Calculated properties

[DFT (LDA)] ordered AlSeBr₀.₂₅Cl₀.₂₅I₀.₅ in #1 (remark: doubtful: it includes the strain energy of another functional's geometry): E_form = -1.01 eV/atom
[SevenNet-l3i5 (machine-learned potential)] LiNbO3-type zinc metagermanate in #161: E_form = -1.48 eV/atom
[revTPSS] Tl₂IrBr₅ in #123 (remark: doubtful: it includes the strain energy of another functional's geometry): E_form = -0.52 eV/atom
[DFT-r2SCAN] ScPtCuZn in F-43m: E_form = -0.67 eV/atom